Simulation summary

rhombohedral H6 Ir1 P3 (R32, rhombohedral)
functional: r²SCAN
D_calc: 4.45 g/cc
formation energy with respect to competing phases: 62 meV per atom
energy of cohesion: 3.37 eV atom⁻¹

O3-cobalt dioxide
functional: r2SCAN+U+rVV10
D_calc: 5.07 g/cc
formation energy with respect to competing phases: 199 meV per atom